Simulation summary

Q: What does PET-MAD-S 1.6 (machine-learned potential) give for trigonal Bi3Sb2Se (#164)?
A: The shear modulus (Hill average) is 25.25 GPa, the Young's modulus (Hill average) is 66.44 GPa, the elastic constant C11 is 94.18 GPa, the elastic constant C12 is 37.25 GPa, the elastic constant C13 is 49.90 GPa and the elastic constant C33 is 78.18 GPa.

Q: What does PET-OMat-S (machine-learned potential) give for triclinic CsSnTe2S (#1)?
A: The shear modulus (Hill average) is 4.16 GPa, the Young's modulus (Hill average) is 10.99 GPa, the highest zone-centre vibration of the computed cell is 306.1 cm⁻¹, the Poisson's ratio (Hill average) is 0.320, the longitudinal speed of sound in a polycrystal is 1.902 km/s and the transverse speed of sound in a polycrystal is 0.978 km/s.

Q: What does PET-MAD-S 1.6+D3(BJ) (machine-learned potential) give for cubic LiNbIrIn (#216)?
A: The shear modulus (Hill average) is 68.08 GPa, the Young's modulus (Hill average) is 180.1 GPa, the elastic constant C11 is 224.8 GPa, the elastic constant C12 is 141.9 GPa, the elastic constant C44 is 95.01 GPa and the Poisson's ratio (Hill average) is 0.323.

Q: What does PET-OMat-S (machine-learned potential) give for rhombohedral Mg2Zn5Te7 (#160)?
A: The shear modulus (Hill average) is 16.83 GPa, the Young's modulus (Hill average) is 44.23 GPa, the elastic constant C11 is 64.04 GPa, the elastic constant C12 is 31.43 GPa, the elastic constant C13 is 22.11 GPa and the elastic constant C33 is 78.35 GPa.

Q: What does SevenNet-l3i5 (machine-learned potential) give for trigonal potassium zirconium fluoride (#162)?
A: The shear modulus (Hill average) is 12.41 GPa, the Young's modulus (Hill average) is 32.69 GPa, the elastic constant C11 is 44.30 GPa, the elastic constant C12 is 21.37 GPa, the elastic constant C13 is 23.84 GPa and the elastic constant C33 is 40.50 GPa.

Task: estimate the PET-OMat-S+D3(BJ) (machine-learned potential) result for rhombohedral CaAgTeI (#166).
Answer: shear modulus (Hill average) 10.66 GPa, Young's modulus (Hill average) 27.98 GPa, elastic constant C11 48.31 GPa, elastic constant C12 22.29 GPa, elastic constant C13 15.01 GPa and elastic constant C33 30.95 GPa

Q: What does PET-OMat-S (machine-learned potential) give for tetragonal Mg2NiPd3Al2 (#107)?
A: The shear modulus (Hill average) is 36.13 GPa, the Young's modulus (Hill average) is 97.71 GPa, the highest zone-centre vibration of the computed cell is 313.6 cm⁻¹, the energy of mixing from MgNi2Al and MgPd2Al in the P4/mmm structure is 8.815 meV/atom, the Poisson's ratio (Hill average) is 0.352 and the longitudinal speed of sound in a polycrystal is 4.858 km/s.

Q: What does MACE-MPA-0 (machine-learned potential) give for triclinic Co3Pt6Ni2Pd (#2)?
A: The shear modulus (Hill average) is 89.77 GPa, the Young's modulus (Hill average) is 237.9 GPa, the highest zone-centre vibration of the computed cell is 227.0 cm⁻¹, the Poisson's ratio (Hill average) is 0.325, the longitudinal speed of sound in a polycrystal is 4.725 km/s and the transverse speed of sound in a polycrystal is 2.407 km/s.

Q: What does PBEsol give for rhombohedral SrThCl6 (#148)?
A: The shear modulus (Hill average) is 5.67 GPa, the Young's modulus (Hill average) is 13.86 GPa, the elastic constant C11 is 13.87 GPa, the elastic constant C12 is 2.14 GPa and the elastic constant C13 is 7.14 GPa.

Task: estimate the PET-OMAD-S+D3(BJ) (machine-learned potential) result for rhombohedral Ba4MgTe5 (#166).
Answer: shear modulus (Hill average) 18.65 GPa, Young's modulus (Hill average) 48.09 GPa, elastic constant C11 56.64 GPa, elastic constant C12 25.57 GPa, elastic constant C13 29.74 GPa and elastic constant C33 59.98 GPa

Task: estimate the PET-MAD-S 1.6 (machine-learned potential) result for tetragonal SrMgAl3 (#119).
Answer: shear modulus (Hill average) 33.84 GPa, Young's modulus (Hill average) 81.54 GPa, elastic constant C11 82.88 GPa, elastic constant C12 21.12 GPa, elastic constant C13 30.56 GPa and elastic constant C33 85.09 GPa

Task: estimate the SevenNet-0 (machine-learned potential) result for NbV2 (Fd-3m).
Answer: shear modulus (Hill average) 43.07 GPa, Young's modulus (Hill average) 120.3 GPa, elastic constant C11 247.5 GPa, elastic constant C12 167.8 GPa, elastic constant C44 45.35 GPa and Poisson's ratio (Hill average) 0.397

Q: What does PET-MAD-S 1.6 (machine-learned potential) give for K2PbBiSb (Ima2)?
A: The shear modulus (Hill average) is 5.89 GPa, the Young's modulus (Hill average) is 15.33 GPa, the highest zone-centre vibration of the computed cell is 141.2 cm⁻¹, the energy of mixing from K2PbSb2 and K2PbBi2 in the Ibam structure is 0.369 meV/atom, the Poisson's ratio (Hill average) is 0.303 and the longitudinal speed of sound in a polycrystal is 2.108 km/s.

Q: What does PET-MAD-S 1.6 (machine-learned potential) give for tetragonal ScPt2Ga (#139)?
A: The shear modulus (Hill average) is 43.88 GPa, the Young's modulus (Hill average) is 119.8 GPa, the elastic constant C11 is 179.3 GPa, the elastic constant C12 is 130.3 GPa, the elastic constant C13 is 127.6 GPa and the elastic constant C33 is 212.4 GPa.

Task: estimate the SevenNet-l3i5 (machine-learned potential) result for orthorhombic La2NiZn (#38) (remark: doubtful: it relaxed to a cell whose proportions differ from the given one's by over 8%).
Answer: shear modulus (Hill average) 5.51 GPa, Young's modulus (Hill average) 15.96 GPa, Poisson's ratio (Hill average) 0.449, longitudinal speed of sound in a polycrystal 2.992 km/s, transverse speed of sound in a polycrystal 0.912 km/s and elastic Debye temperature 105.5 K

Q: What does MACE-MPA-0 (machine-learned potential) give for monoclinic CsNaLi2Sn2S4 (#8)?
A: The shear modulus (Hill average) is 4.24 GPa, the Young's modulus (Hill average) is 11.59 GPa, the Poisson's ratio (Hill average) is 0.366, the longitudinal speed of sound in a polycrystal is 2.563 km/s, the transverse speed of sound in a polycrystal is 1.179 km/s and the elastic Debye temperature is 128.6 K.

Q: What does r2SCAN give for half-Heusler ScPtBi?
A: The shear modulus (Hill average) is 47.35 GPa, the Young's modulus (Hill average) is 124.1 GPa, the elastic constant C11 is 165.0 GPa, the elastic constant C12 is 81.28 GPa, the elastic constant C44 is 51.42 GPa and the Poisson's ratio (Hill average) is 0.310.

Task: estimate the PET-OMat-S (machine-learned potential) result for orthorhombic Co4In3Ge (#47).
Answer: shear modulus (Hill average) 44.07 GPa, Young's modulus (Hill average) 117.9 GPa, highest zone-centre vibration of the computed cell 256.2 cm⁻¹, Poisson's ratio (Hill average) 0.338, longitudinal speed of sound in a polycrystal 4.414 km/s and transverse speed of sound in a polycrystal 2.184 km/s

Q: What does PBE0-1/3 give for BaSrNb4O12 (P2/m)?
A: The shear modulus (Hill average) is 61.71 GPa, the Young's modulus (Hill average) is 159.9 GPa, the highest zone-centre vibration of the computed cell is 886.7 cm⁻¹, the Poisson's ratio (Hill average) is 0.296, the longitudinal speed of sound in a polycrystal is 6.263 km/s and the transverse speed of sound in a polycrystal is 3.374 km/s.

Q: What does PBEsol give for orthorhombic YIn2GaN4 (#25)?
A: The shear modulus (Hill average) is 45.99 GPa, the Young's modulus (Hill average) is 123.9 GPa, the Poisson's ratio (Hill average) is 0.347, the longitudinal speed of sound in a polycrystal is 5.626 km/s and the transverse speed of sound in a polycrystal is 2.723 km/s.

Q: What does PET-OMAD-S (machine-learned potential) give for K3Sb (P63/mmc)?
A: The shear modulus (Hill average) is 6.46 GPa, the Young's modulus (Hill average) is 16.50 GPa, the elastic constant C11 is 23.85 GPa, the elastic constant C12 is 10.70 GPa, the elastic constant C13 is 3.74 GPa and the elastic constant C33 is 27.23 GPa.

Task: estimate the PBEsol result for hexagonal SrPt3Cu2 (#191).
Answer: shear modulus (Hill average) 70.40 GPa, Young's modulus (Hill average) 183.4 GPa, elastic constant C11 251.4 GPa, elastic constant C12 106.4 GPa, elastic constant C13 103.0 GPa and elastic constant C33 264.1 GPa

Q: What does SevenNet-0 (machine-learned potential) give for monoclinic strontium aluminate (#11)?
A: The shear modulus (Hill average) is 74.90 GPa, the Young's modulus (Hill average) is 190.0 GPa, the Poisson's ratio (Hill average) is 0.268, the longitudinal speed of sound in a polycrystal is 7.453 km/s, the transverse speed of sound in a polycrystal is 4.193 km/s and the elastic Debye temperature is 616.3 K.

Q: What does PBEsol give for trigonal Cd2STe (#156)?
A: The shear modulus (Hill average) is 14.22 GPa, the Young's modulus (Hill average) is 38.87 GPa, the elastic constant C11 is 68.08 GPa, the elastic constant C12 is 40.14 GPa, the elastic constant C13 is 34.84 GPa and the elastic constant C33 is 80.77 GPa.